HISS predicts that Cd2Zn3S3Se2 (Imm2) has a calculated widest gap in the density of states around EF of 2.676 eV and a calculated energy gap between occupied and unoccupied states of 2.676 eV.
hybrid DFT (HSE06) gives the point defect V_{Mg}× in MgBe2N2 (P-3m1) (45-atom cell) a calculated widest gap in the density of states around EF of 5.502 eV, a calculated energy gap between occupied and unoccupied states of 0.000 eV and a largest atomic spin magnetic moment of 0.000 Bohr magnetons.
PET-OMat-S (machine-learned potential) predicts that InAu3Sn (Pmmn) has an arithmetic mean of the Voigt and Reuss shear moduli of 11.93 GPa, an E_Hill of 33.84 GPa, an isotropic Poisson ratio (VRH) of 0.418, a polycrystalline P-wave velocity of 2.605 km s⁻¹, an aggregate shear-wave velocity VS of 0.979 km s⁻¹ and a Debye temperature ΘD from the average sound velocity of 118.0 K.
HSEsol gives Ni2AuGa (Pmma) a calculated bandgap energy of 0.00 eV.
r²SCAN-L predicts that a neutral Zr vacancy (site 1 of 2) in Zr2TiMo3N6 (P312) (36-atom cell) has a DOS near EF (about ±0.4 eV) of 0.386 states/eV per atom.
PET-OMat-S (machine-learned potential) predicts that In substituting for Sn in NbNiSn (P63/mmc) (1 in 12) has a substitution energy of 0.31 eV.
DFT (r2SCAN) predicts that a (110) film of Y3Pt2Ni (about 12 Å thick ({110} on the underlying cubic axes), with Au for the outermost Pt) (remark: doubtful) has a DOS near EF (about ±0.2 eV) of 0.560 states/eV per atom.
HSEsol gives the (110) CuBi3O6 surface (P2/m) (6.3 Å film) an E_vac − E_CBM of 4.04 eV.
DFT-PBEsol gives the point defect Sc_{In}× in Sc4Pd2AgIn (R-3m) (32-atom cell, from the pure elements) a formation energy E_f of 1.68 eV.
hybrid DFT (HSE06) gives Sn substituting for Sb (site 1 of 4) in Al7P2AsSb4 (R3m) (1 in 16) (remark: doubtful: differences from other cells or methods may come from unequal k-meshes, smearings or other settings) a calculated widest gap in the density of states around EF of 0.562 eV.
GAM gives CoPdSb2 (P-3m1) a DOS near EF (about ±0.4 eV) of 0.648 states/eV per atom.
HSE06+D3(BJ) gives an ultrathin sheet of TiSnSe4 (C2/m) (1 layer) (remark: doubtful: the cells may differ in a second way, such as a distortion that only some of them made, so their differences needn't come from the stated change) a work function Φ of 6.06 eV.